Calculated properties

Crystal & Symmetry & Theory & Remark & Highest zone-center phonon frequency [cm-1] \\
\hline
Mg3HgSe4 & P-43m & PBEsol & without LO-TO splitting & 294 \\
ordered Ga$_{0.25}$Sc$_{0.25}$Al$_{0.5}$N & R$\bar{3}$m, No. 166 & PET-MAD-S 1.6 (machine-learned potential) & without LO-TO splitting & 798 \\
RuIrPtCu & P3m1 & PBEsol & without LO-TO splitting & 264 \\
ordered CdS$_{0.5}$Te$_{0.5}$ & P3m1, No. 156 & PET-OMAD-S (machine-learned potential) & without LO-TO splitting & 257 \\